Calculated properties

1. InGaZnO4 (amorphous), In atom (bonded to 6 O; 3.52 Å from the defect) at an O vacancy holding two H (charge 0; as two H on metals; the missing O was bonded to 2 Ga and 1 Zn; nearest metals Ga at 1.9 Å, Zn at 2.1 Å, Ga at 2.5 Å, Ga at 3.1 Å and Zn at 3.4 Å): LAK on r²SCAN geometries (remark: such values missed their lab check, which had only other elements; a learned potential made the glass) quadrupole coupling C_Q of ¹¹⁵In 214 MHz